[HSE06] BiCl3 in Cmcm: theoretical band-gap energy = 3.77 eV
[r2SCAN] ThSnH in Cmcm: theoretical band-gap energy = 0.00 eV
[r2SCAN] LuIn2 in P6/mmm: theoretical band-gap energy = 0.00 eV
[HSE06] HoBiCd2O6 in R3 (remark: 4f levels left out): theoretical band-gap energy = 2.64 eV
[r2SCAN] Ba3W2O9 in Cm, no spin: theoretical band-gap energy = 3.28 eV
[r2SCAN] BaNi2Si2 in Cmcm: theoretical band-gap energy = 0.00 eV
[HSE06] iron(III) selenide in Imm2: theoretical band-gap energy = 1.57 eV
[G0W0 with spin-orbit coupling] Cd5Te4Cl2 in C2/c: theoretical band-gap energy = 1.90 eV
[DD-r2SCANH with spin-orbit coupling] I-copper tungsten selenide: theoretical band-gap energy = 2.24 eV
[rev-vdW-DF2] barium hydride chloride in P4/nmm: theoretical band-gap energy = 3.27 eV
[LDA] lanthanum in R-3m: theoretical band-gap energy = 0.00 eV; vs measured: La (phase not stated): band gap 0 eV (a metal, no gap)
[HSE06] YSCl in Pmmn: theoretical band-gap energy = 3.93 eV